Relaxed structures from a DFT study of CH2 adsorbed on Mo(321) precovered with 7.2 CH3 per nm²

They can include metastable forms and reference structures, such as a clean host or a free molecule. Learned potentials proposed many of the starting structures, and made any amorphous part.

A slab (C9H26Mo66), relaxed in rev-vdW-DF2 with the first 30 atoms held:
101
Lattice="9.9571 0 0 -1.9914 11.1768 0 0 0 25" pbc="T T F"
Mo 0 0 6
Mo 7.966 1.863 6
Mo 5.974 3.726 6
Mo 3.983 5.588 6
Mo 1.991 7.451 6
Mo 0 9.314 6
Mo 2.987 0.532 6.841
Mo 0.996 2.395 6.841
Mo 8.961 4.258 6.841
Mo 6.97 6.121 6.841
Mo 4.978 7.983 6.841
Mo 2.987 9.846 6.841
Mo 5.974 1.065 7.683
Mo 3.983 2.927 7.683
Mo 1.991 4.79 7.683
Mo 0 6.653 7.683
Mo 7.966 8.516 7.683
Mo 5.974 10.379 7.683
Mo 8.961 1.597 8.525
Mo 6.97 3.46 8.525
Mo 4.978 5.322 8.525
Mo 2.987 7.185 8.525
Mo 0.996 9.048 8.525
Mo -0.996 10.911 8.525
Mo 3.983 0.266 9.366
Mo 1.991 2.129 9.366
Mo 0 3.992 9.366
Mo 7.966 5.854 9.366
Mo 5.974 7.717 9.366
Mo 3.983 9.58 9.366
Mo 6.994 0.802 10.214
Mo 4.982 2.678 10.231
Mo 3.005 4.522 10.185
Mo 0.998 6.401 10.234
Mo -0.975 8.253 10.215
Mo 6.977 10.126 10.233
Mo 0.033 1.319 11.063
Mo 8.008 3.172 11.067
Mo 6.003 5.046 11.072
Mo 4.013 6.891 11.055
Mo 2.023 8.773 11.062
Mo 0.041 10.619 11.062
Mo 4.995 0.002 11.886
Mo 2.996 1.868 11.863
Mo 1.02 3.726 11.886
Mo -0.984 5.6 11.862
Mo 6.988 7.451 11.893
Mo 4.994 9.333 11.87
Mo 5.979 2.325 12.717
Mo 1.99 6.063 12.703
Mo 7.967 9.78 12.723
Mo 7.944 0.489 12.842
Mo 3.95 4.22 12.843
Mo -0.024 7.936 12.844
Mo 0.976 1.049 13.451
Mo 8.985 3.026 13.488
Mo 6.934 4.795 13.479
Mo 4.975 6.782 13.502
Mo 2.955 8.512 13.454
Mo 1.009 10.479 13.489
Mo 1.967 3.482 14.345
Mo -0.089 5.27 14.348
Mo 3.898 1.556 14.352
Mo 7.895 7.171 14.353
Mo 5.887 9.01 14.366
Mo 3.925 10.915 14.351
C 5.042 4.905 14.649
C 9.139 1.296 14.956
C 1.153 8.742 14.95
H 8.339 0.527 15.103
H 0.345 7.97 15.065
H 4.614 5.84 15.199
H 0.091 0.827 15.433
H 2.05 8.264 15.437
H 5.261 4.261 15.513
H 8.852 2.159 15.614
H 0.852 9.591 15.619
C 5.546 1.286 16.022
H 5.297 2.37 15.979
H 2.682 5.013 16.001
C 1.572 5.052 15.993
H 1.371 6.144 15.962
C 7.514 8.717 16.036
H 7.308 9.811 16.009
H 6.65 1.303 16.089
H -1.339 8.69 16.106
C 2.648 2.222 16.203
C 8.595 5.881 16.197
C 4.622 9.654 16.208
H 2.795 1.14 16.418
H 1.565 2.37 16.398
H 8.754 4.801 16.41
H 7.5 5.998 16.352
H 4.765 8.57 16.412
H 3.535 9.799 16.385
H 5.149 0.897 16.973
H 3.201 2.804 16.957
H 1.202 4.67 16.957
H -0.844 6.465 16.975
H 7.102 8.323 16.979
H 5.159 10.229 16.979

A slab (C9H26Mo66), relaxed in rev-vdW-DF2 with the first 30 atoms held:
101
Lattice="9.9571 0 0 -1.9914 11.1768 0 0 0 25" pbc="T T F"
Mo 0 0 6
Mo 7.966 1.863 6
Mo 5.974 3.726 6
Mo 3.983 5.588 6
Mo 1.991 7.451 6
Mo 0 9.314 6
Mo 2.987 0.532 6.841
Mo 0.996 2.395 6.841
Mo 8.961 4.258 6.841
Mo 6.97 6.121 6.841
Mo 4.978 7.983 6.841
Mo 2.987 9.846 6.841
Mo 5.974 1.065 7.683
Mo 3.983 2.927 7.683
Mo 1.991 4.79 7.683
Mo 0 6.653 7.683
Mo 7.966 8.516 7.683
Mo 5.974 10.379 7.683
Mo 8.961 1.597 8.525
Mo 6.97 3.46 8.525
Mo 4.978 5.322 8.525
Mo 2.987 7.185 8.525
Mo 0.996 9.048 8.525
Mo -0.996 10.911 8.525
Mo 3.983 0.266 9.366
Mo 1.991 2.129 9.366
Mo 0 3.992 9.366
Mo 7.966 5.854 9.366
Mo 5.974 7.717 9.366
Mo 3.983 9.58 9.366
Mo 6.995 0.802 10.215
Mo 4.984 2.675 10.228
Mo 2.998 4.514 10.174
Mo 1 6.401 10.232
Mo -0.976 8.25 10.217
Mo 6.98 10.118 10.237
Mo 0.038 1.319 11.063
Mo 7.998 3.178 11.077
Mo 5.994 5.041 11.058
Mo 4.015 6.895 11.051
Mo 2.023 8.774 11.061
Mo 0.042 10.621 11.061
Mo -0.99 5.587 11.848
Mo 5.001 0 11.885
Mo 3.009 1.872 11.868
Mo 1.032 3.725 11.884
Mo 6.993 7.426 11.914
Mo 4.997 9.334 11.869
Mo 5.993 2.331 12.729
Mo 1.994 6.065 12.691
Mo 7.976 9.781 12.726
Mo 7.949 0.479 12.836
Mo 3.976 4.239 12.827
Mo -0.015 7.931 12.835
Mo 0.992 1.047 13.453
Mo 9.018 2.966 13.474
Mo 4.955 6.786 13.491
Mo 2.957 8.52 13.462
Mo 1.021 10.481 13.493
Mo 6.945 4.784 13.587
Mo 3.914 1.56 14.347
Mo 1.971 3.497 14.347
Mo -0.074 5.234 14.298
Mo 7.891 7.139 14.303
Mo 5.901 9.005 14.38
Mo 3.935 10.908 14.353
C 4.952 4.9 14.656
C 1.143 8.734 14.937
C 9.168 1.281 14.989
H 0.32 7.961 15.021
H 8.381 0.504 15.139
H 4.622 5.9 15.185
H 0.138 0.801 15.423
H 2.02 8.242 15.443
H 5.004 4.276 15.559
H 0.823 9.572 15.611
H 8.909 2.126 15.676
H 7.246 4.45 15.768
C 7.946 5.326 15.804
C 5.568 1.293 16.02
H 5.352 2.383 15.963
C 1.505 5.051 16.015
H 1.134 6.108 16
H 6.672 1.277 16.087
H 2.603 5.183 16.065
H -1.44 8.272 16.149
C 7.448 8.591 16.072
H 7.516 9.696 16.134
C 2.673 2.25 16.196
C 4.636 9.643 16.212
H 8.863 4.886 16.276
H 2.851 1.171 16.41
H 1.588 2.364 16.402
H 4.701 8.558 16.435
H 3.554 9.862 16.365
H 7.52 5.993 16.575
H 3.219 2.844 16.947
H 5.163 0.923 16.975
H 1.161 4.607 16.963
H 6.945 8.219 16.979
H 5.19 10.199 16.986

A slab (C9H26Mo66), relaxed in rev-vdW-DF2 with the first 30 atoms held:
101
Lattice="9.9571 0 0 -1.9914 11.1768 0 0 0 25" pbc="T T F"
Mo 0 0 6
Mo 7.966 1.863 6
Mo 5.974 3.726 6
Mo 3.983 5.588 6
Mo 1.991 7.451 6
Mo 0 9.314 6
Mo 2.987 0.532 6.841
Mo 0.996 2.395 6.841
Mo 8.961 4.258 6.841
Mo 6.97 6.121 6.841
Mo 4.978 7.983 6.841
Mo 2.987 9.846 6.841
Mo 5.974 1.065 7.683
Mo 3.983 2.927 7.683
Mo 1.991 4.79 7.683
Mo 0 6.653 7.683
Mo 7.966 8.516 7.683
Mo 5.974 10.379 7.683
Mo 8.961 1.597 8.525
Mo 6.97 3.46 8.525
Mo 4.978 5.322 8.525
Mo 2.987 7.185 8.525
Mo 0.996 9.048 8.525
Mo -0.996 10.911 8.525
Mo 3.983 0.266 9.366
Mo 1.991 2.129 9.366
Mo 0 3.992 9.366
Mo 7.966 5.854 9.366
Mo 5.974 7.717 9.366
Mo 3.983 9.58 9.366
Mo 6.991 0.8 10.218
Mo 4.983 2.674 10.232
Mo 3.012 4.532 10.215
Mo 1.005 6.404 10.23
Mo -0.97 8.253 10.216
Mo 6.976 10.126 10.233
Mo 0.026 1.318 11.061
Mo 8.001 3.167 11.059
Mo 6.005 5.042 11.062
Mo 4.025 6.896 11.06
Mo 2.026 8.774 11.062
Mo 0.037 10.62 11.062
Mo 4.98 0.008 11.88
Mo 2.983 1.885 11.855
Mo 1.004 3.733 11.885
Mo -0.987 5.608 11.864
Mo 6.985 7.451 11.887
Mo 4.991 9.323 11.862
Mo 5.971 2.324 12.722
Mo 1.991 6.058 12.713
Mo 7.963 9.776 12.72
Mo 3.956 4.201 12.829
Mo -0.02 7.936 12.839
Mo 7.939 0.476 12.854
Mo 6.945 4.771 13.45
Mo 0.961 1.049 13.454
Mo 8.972 3.034 13.481
Mo 4.995 6.743 13.489
Mo 2.969 8.498 13.454
Mo 1.008 10.479 13.476
Mo 3.88 1.589 14.347
Mo 1.913 3.482 14.348
Mo -0.097 5.284 14.361
Mo 7.913 7.181 14.351
Mo 5.91 8.98 14.367
Mo 3.957 10.87 14.366
C 9.092 1.303 14.945
C 5.149 5 14.953
C 1.177 8.752 14.96
H 8.258 0.565 15.097
H 4.359 4.217 15.091
H 0.378 7.98 15.097
H 0.023 0.818 15.439
H 6.054 4.519 15.425
H 2.084 8.287 15.442
H 8.809 2.168 15.601
H 4.861 5.845 15.631
H 0.886 9.608 15.622
C 5.421 1.156 15.795
H 6.16 1.982 15.838
C 1.543 5.051 16.02
H 1.336 6.142 15.979
C 7.566 8.739 16.025
H 7.334 9.827 15.98
H 2.648 5.022 16.066
H -1.287 8.737 16.078
C 2.636 2.252 16.195
C 8.601 5.916 16.209
C 4.689 9.635 16.222
H 2.77 1.167 16.392
H 1.547 2.41 16.371
H 8.745 4.831 16.413
H 7.515 6.062 16.388
H 4.843 8.547 16.416
H 3.605 9.778 16.41
H 5.094 0.903 16.82
H 3.184 2.811 16.969
H 1.153 4.672 16.978
H -0.815 6.487 16.98
H 7.176 8.356 16.981
H 5.228 10.21 16.99

A slab (C9H26Mo66), relaxed in rev-vdW-DF2 with the first 30 atoms held:
101
Lattice="9.9571 0 0 -1.9914 11.1768 0 0 0 25" pbc="T T F"
Mo 0 0 6
Mo 7.966 1.863 6
Mo 5.974 3.726 6
Mo 3.983 5.588 6
Mo 1.991 7.451 6
Mo 0 9.314 6
Mo 2.987 0.532 6.841
Mo 0.996 2.395 6.841
Mo 8.961 4.258 6.841
Mo 6.97 6.121 6.841
Mo 4.978 7.983 6.841
Mo 2.987 9.846 6.841
Mo 5.974 1.065 7.683
Mo 3.983 2.927 7.683
Mo 1.991 4.79 7.683
Mo 0 6.653 7.683
Mo 7.966 8.516 7.683
Mo 5.974 10.379 7.683
Mo 8.961 1.597 8.525
Mo 6.97 3.46 8.525
Mo 4.978 5.322 8.525
Mo 2.987 7.185 8.525
Mo 0.996 9.048 8.525
Mo -0.996 10.911 8.525
Mo 3.983 0.266 9.366
Mo 1.991 2.129 9.366
Mo 0 3.992 9.366
Mo 7.966 5.854 9.366
Mo 5.974 7.717 9.366
Mo 3.983 9.58 9.366
Mo 6.989 0.801 10.228
Mo 4.992 2.67 10.236
Mo 3.008 4.532 10.189
Mo 0.996 6.396 10.227
Mo -0.981 8.256 10.21
Mo 6.975 10.124 10.239
Mo 0.029 1.315 11.068
Mo 8.004 3.169 11.072
Mo 6.013 5.034 11.054
Mo 4.017 6.903 11.055
Mo 2.015 8.774 11.058
Mo 0.039 10.622 11.058
Mo -0.977 5.623 11.848
Mo 2.997 1.885 11.868
Mo 1.01 3.724 11.888
Mo 6.984 7.449 11.885
Mo 4.983 9.325 11.874
Mo 3 11.174 11.904
Mo 1.991 6.056 12.708
Mo 7.96 9.77 12.728
Mo 5.973 2.33 12.774
Mo 3.929 4.226 12.8
Mo -0.02 7.951 12.829
Mo 7.939 0.467 12.868
Mo 4.943 6.754 13.446
Mo 0.983 1.032 13.456
Mo 9.009 3.027 13.483
Mo 6.957 4.796 13.461
Mo 2.943 8.506 13.453
Mo 0.997 10.482 13.489
Mo -0.102 5.283 14.342
Mo 3.957 1.597 14.383
Mo 1.904 3.507 14.351
Mo 7.877 7.149 14.351
Mo 5.865 8.961 14.361
Mo 3.9 10.879 14.39
C 5.402 3.63 14.486
H 4.37 4.128 14.738
C 9.119 1.291 14.942
C 1.132 8.739 14.935
H 0.311 7.978 15.047
H 8.301 0.524 15.064
H 0.056 0.8 15.424
H 2.01 8.255 15.443
H 5.864 3.656 15.493
H 8.829 2.135 15.62
H 0.831 9.606 15.584
C 1.558 5.074 16.003
H 2.668 5.1 16.018
H 1.302 6.155 15.963
C 7.493 8.702 16.035
H 7.255 9.789 16.013
H -1.359 8.704 16.087
C 5.409 0.997 16.209
C 2.601 2.254 16.2
C 8.57 5.872 16.193
C 4.585 9.495 16.205
H 6.51 1.095 16.315
H 1.502 2.429 16.298
H 7.471 5.963 16.346
H 4.798 8.407 16.331
H 5.06 2.028 16.392
H 8.756 4.794 16.395
H 3.5 9.553 16.401
H 2.702 1.185 16.468
H 5.026 0.388 17.04
H 3.087 2.862 16.98
H 1.201 4.683 16.969
H -0.885 6.462 16.977
H 7.103 8.296 16.981
H 5.103 10.043 17.008

A slab (C8H24Mo66), relaxed in rev-vdW-DF2 with the first 30 atoms held:
98
Lattice="9.9571 0 0 -1.9914 11.1768 0 0 0 25" pbc="T T F"
Mo 0 0 6
Mo 7.966 1.863 6
Mo 5.974 3.726 6
Mo 3.983 5.588 6
Mo 1.991 7.451 6
Mo 0 9.314 6
Mo 2.987 0.532 6.841
Mo 0.996 2.395 6.841
Mo 8.961 4.258 6.841
Mo 6.97 6.121 6.841
Mo 4.978 7.983 6.841
Mo 2.987 9.846 6.841
Mo 5.974 1.065 7.683
Mo 3.983 2.927 7.683
Mo 1.991 4.79 7.683
Mo 0 6.653 7.683
Mo 7.966 8.516 7.683
Mo 5.974 10.379 7.683
Mo 8.961 1.597 8.525
Mo 6.97 3.46 8.525
Mo 4.978 5.322 8.525
Mo 2.987 7.185 8.525
Mo 0.996 9.048 8.525
Mo -0.996 10.911 8.525
Mo 3.983 0.266 9.366
Mo 1.991 2.129 9.366
Mo 0 3.992 9.366
Mo 7.966 5.854 9.366
Mo 5.974 7.717 9.366
Mo 3.983 9.58 9.366
Mo 6.999 0.799 10.222
Mo 4.993 2.668 10.224
Mo 3.01 4.532 10.206
Mo 0.999 6.4 10.223
Mo -0.977 8.25 10.223
Mo 6.982 10.123 10.239
Mo 0.036 1.315 11.069
Mo 8.008 3.162 11.061
Mo 6.007 5.041 11.058
Mo 4.02 6.905 11.051
Mo 2.018 8.775 11.06
Mo 0.041 10.621 11.066
Mo 4.995 0.014 11.895
Mo 3 1.883 11.863
Mo 1.002 3.728 11.886
Mo 8.955 5.602 11.872
Mo 6.974 7.459 11.887
Mo 4.984 9.325 11.881
Mo 5.982 2.37 12.729
Mo 1.986 6.057 12.707
Mo 7.956 9.771 12.739
Mo 7.946 0.478 12.846
Mo 3.956 4.211 12.784
Mo -0.027 7.932 12.836
Mo 6.945 4.8 13.43
Mo 4.948 6.705 13.446
Mo 2.952 8.5 13.446
Mo 0.993 1.056 13.451
Mo 8.996 3.027 13.489
Mo 1.013 10.477 13.484
Mo 2 3.503 14.339
Mo 3.923 10.927 14.347
Mo 3.919 1.601 14.356
Mo -0.071 5.273 14.362
Mo 7.87 7.137 14.358
Mo 5.851 8.978 14.365
C 1.153 8.745 14.948
C 9.151 1.297 14.958
H 8.359 0.518 15.096
H 0.346 7.972 15.061
H 0.107 0.83 15.43
H 2.051 8.264 15.43
H 8.859 2.146 15.629
H 0.856 9.589 15.623
H 5.367 2.437 15.93
C 5.553 1.338 16
H 6.659 1.296 16.046
C 1.562 5.049 16.008
H 2.675 4.967 15.986
H 1.414 6.148 16.011
C 7.47 8.679 16.039
H 7.292 9.777 16.008
H -1.382 8.624 16.102
C 2.663 2.238 16.206
C 8.582 5.848 16.189
C 4.599 9.657 16.202
H 7.48 5.971 16.316
H 2.821 1.152 16.396
H 1.581 2.371 16.407
H 8.725 4.765 16.393
H 4.71 8.57 16.413
H 3.516 9.834 16.379
H 5.158 0.983 16.965
H 3.219 2.808 16.967
H 1.198 4.651 16.968
H -0.879 6.421 16.989
H 7.057 8.294 16.984
H 5.151 10.219 16.972
